First-principles data

formula  space group  method  energy above the ground-state hull [meV per atom]  mass per unit volume [g/cm³]  formation energy per atom including spin-orbit coupling [eV atom⁻¹]
KCu2OsBr8  P-1  r²SCAN+U+rVV10  45  4.74  -0.595